First-principles data

1. In2AlP3 [Imm2]: GGA-PBEsol computed band gap 1.27 eV
2. Sr3HfNb2O9 [Cmmm]: r²SCAN formation energy -3.32 eV per atom